DFT results

Calculations on InS (Fm-3m) with RPBE yield a density of states within about 0.2 eV of the Fermi energy of 0.494 states/eV per atom and an average electron speed at the Fermi level of 7.689 10⁵ m/s. With HSE06 hybrid DFT, we obtain for a two-dimensional (2D) nanosheet of S1 Se1 Ti1 (using the SnSSe cell parameters) a theoretical direct band gap of 1.141 eV. Calculations on InAlAs2 (P4/mmm) with WC yield a formation energy from the elements of -0.10 eV atom⁻¹. With PET-MAD-S 1.6 (machine-learned potential), we obtain for trigonal ordered Sn0.5Si0.5C (#156) (remark: without LO-TO splitting) a highest-frequency Γ mode without LO–TO splitting of 805 cm-1.